DFT results

compound; symmetry; system; method; remark; result
IrRh3Cu3; P63/m; (0001) surface, 8.6 Å film; HSE; -; calculated E_g 0.00 eV
YScN2; C2/m; O substituting for N (next to 5 Sc and 1 Y), 1 in 16; HSE; -; "calculated largest energy gap near the Fermi level 1.049 eV; calculated gap between the highest occupied and lowest unoccupied levels 0.000 eV"
Co3Ga2Al2(10-11) slab; R-3m, no. 166; 10.2-Å-thick slab; LDA; doubtful; work function φ 4.18 eV
chalcopyrite silver aluminum selenide; -; Sc on the Al site, 1/10 substitution; GGA-PBEsol; -; substitution energy -1.36 eV
BaPtSn3; I4mm, no. 107; neutral Pt vacancy defect, 25-atom host supercell; r²SCAN+rVV10+SOC; -; electronic density of states near the Fermi level (within about 0.4 eV) 0.342 states/eV per atom
Cs2SrPb2Se4(010) slab; C2/m, no. 12; 8.6-Å-thick slab; GGA-PBEsol; -; IP 4.19 eV
MnFe3Co2(010) slab; Cmmm, no. 65; 11.9-Å-thick slab; r²SCAN; -; net spin moment 2.53 Bohr magnetons per atom
LaY2Sc3O9; Cm; -; GW (G₀W₀@r²SCAN); -; calculated E_g 5.10 eV
Cd2HgZnSe4; Amm2, no. 38; -; r²SCAN; -; "calculated largest energy gap near the Fermi level 0.583 eV; calculated gap between the highest occupied and lowest unoccupied levels 0.583 eV"
Cd2ZnSSe2; Cmc21; Ga substituting for Zn, 1 in 6; GGA-PBEsol; -; substitution energy 1.08 eV
CrRu5Si4; P4/mmm; -; GGA-PBEsol; "not the ground state; without LO-TO splitting"; highest optical phonon frequency at Γ 469 1/cm
TiNb2Ge2; P4/mbm, no. 127; neutral Ti vacancy defect, 30-atom host supercell; r²SCAN+rVV10; -; electronic density of states near the Fermi level (within about 0.4 eV) 0.430 states/eV per atom